Computed values

We ran r2SCAN on intermetallic Y2Ir2In (space group Immm, #71) (-3% biaxial strain in the (100) plane) and found that its distance from Ir to its farthest first-shell neighbor is 3.178 angstrom and its strain component in the direction normal to (100) is 3.066 %. When aluminum boride (AlB2) (space group P6/mmm, #191) is calculated with PBEsol, the average volume per atom is 8.5 Å³/atom. We ran SevenNet-l3i5 (machine-learned potential) on Rb2NaZrOF5 (space group I4mm, #107) and found that its G_VRH is 19.35 GPa, its Young's modulus E in the Hill approximation is 48.94 GPa, its elastic stiffness c11 is 58.70 GPa, its elastic stiffness c12 is 24.34 GPa, its elastic stiffness c13 is 22.93 GPa and its elastic stiffness c33 is 54.31 GPa. We ran LDA on lanthanum palladium platinum silicide (La4PdPtSi6) (space group C2, #5) and found that its DOS near EF (about ±0.4 eV) is 0.513 states/eV per atom. We ran r2SCAN on Si2SnGe (space group Cc, #9) (+1% uniaxial strain along [001]) and found that its calculated lowest direct band-gap energy E_dir is 0.785 eV. When SiGeCl4 (space group Pmn2_1, #31) (+3% biaxial strain in the (100) plane) is calculated with HSE06+D3 (remark: without LO-TO splitting), the highest Γ-point phonon frequency is 611 cm^-1. When calcium gold boride (Ca2AuB) (space group R3m, #160) is calculated with SevenNet-l3i5 (machine-learned potential), the E_form is -0.17 eV per atom. We ran WC on lithium mercury aluminum selenide (LiHg2AlSe4) (space group I-4, #82) (+2% biaxial strain in the (110) plane) and found that its calculated lowest direct band-gap energy E_dir is 0.768 eV.